DFT results

rVV10 run on HfNb₂Se₆ in C2/m finished: theoretical E_gap = 0.00 eV